DFT results

Formula; Symmetry; Case; Method; Result
hexagonal intermetallic CoBi; P63/mmc; with the lattice vectors of CoSb; r²SCAN+rVV10; "density of states within about 0.2 eV of the Fermi level 0.592 states/eV per atom; mean Fermi velocity 5.581 10⁵ m/s; largest spin moment on one atom 0.001 μB"
hexagonal iridium copper zinc silicide IrCuZn4Si2; P-6m2; -; HSEsol; density of states within about 0.2 eV of the Fermi level 0.240 states/eV per atom
tetragonal intermetallic ZrNi6Al; P4/mmm; -; HSE06; density of states within about 0.2 eV of the Fermi level 0.477 states/eV per atom
hexagonal intermetallic Pt3Al; P-6m2; with the lattice vectors of Au3Al; r²SCAN-L; density of states within about 0.2 eV of the Fermi level 0.580 states/eV per atom
MgNbZn2; Fm-3m; -; HSE06; "density of states within about 0.2 eV of the Fermi level 0.697 states/eV per atom; mean Fermi velocity 3.954 10⁵ m/s; elastic constant C11 88.19 GPa; elastic constant C12 106.8 GPa; elastic constant C44 56.34 GPa"
orthorhombic tantalum germanide TaGe2; Fddd; -; HSE06; density of states within about 0.2 eV of the Fermi level 0.231 states/eV per atom
orthorhombic yttrium nickel boride YNiB2; Amm2; under 6 GPa; rev-vdW-DF2; "density of states within about 0.2 eV of the Fermi level 0.672 states/eV per atom; mean Fermi velocity 2.616 10⁵ m/s"
orthorhombic intermetallic Ca2RhNiZn; Imm2; -; HISS; "density of states within about 0.2 eV of the Fermi level 0.300 states/eV per atom; shear modulus (Hill average) 31.93 GPa; Young's modulus (Hill average) 82.75 GPa; Poisson's ratio (Hill average) 0.296; longitudinal speed of sound in a polycrystal 4.619 km/s; transverse speed of sound in a polycrystal 2.487 km/s"
tetragonal intermetallic YRhAl5; P4/mmm; -; vdW-DF-cx; density of states within about 0.2 eV of the Fermi level 0.262 states/eV per atom
rhombohedral hafnium niobium selenide Hf2NbSe6; R-3; -; rVV10; "density of states within about 0.2 eV of the Fermi level 0.518 states/eV per atom; shear modulus (Hill average) 24.46 GPa; Young's modulus (Hill average) 60.39 GPa; elastic constant C11 110.6 GPa; elastic constant C12 23.90 GPa; elastic constant C13 13.14 GPa"
rhombohedral AlGeTe2; R-3m; -; optB86b-vdW; "density of states within about 0.2 eV of the Fermi level 0.355 states/eV per atom; mean Fermi velocity 7.672 10⁵ m/s"
orthorhombic molybdenum cobalt phosphide Mo2CoP; Amm2; -; SCAN+rVV10; "density of states within about 0.2 eV of the Fermi level 0.252 states/eV per atom; mean Fermi velocity 2.810 10⁵ m/s"
tetragonal intermetallic Rh5Pd; P4/mmm; -; MS-PBEl; density of states within about 0.2 eV of the Fermi level 1.375 states/eV per atom
monoclinic Si4Ge3Sn; Cm; -; WC; density of states within about 0.2 eV of the Fermi level 0.038 states/eV per atom
trigonal TiMoSi3C5; P3m1; (0001)-plane biaxial strain: +1%; MS2; density of states within about 0.2 eV of the Fermi level 0.302 states/eV per atom
tetragonal intermetallic TiW; P4/nmm; -; PBEsol; "density of states within about 0.2 eV of the Fermi level 1.450 states/eV per atom; mean Fermi velocity 3.275 10⁵ m/s; Drude plasma energy (mean over directions) 5.849 eV; Drude plasma energy (in the basal plane) 6.275 eV; Drude plasma energy (along c) 4.886 eV; resistivity times mean free path, ρλ (mean over directions) 5.866 10⁻¹⁶ Ω m²"